First-principles data

According to DFT (r2SCAN), orthorhombic Ga3Co2Zr (space group Cmcm, #63) has a largest spin moment within a sphere of 0.76 μB.
According to DFT (r2SCAN), orthorhombic MnCr2Si6 (space group C222, #21) has a largest spin moment within a sphere of 1.29 μB.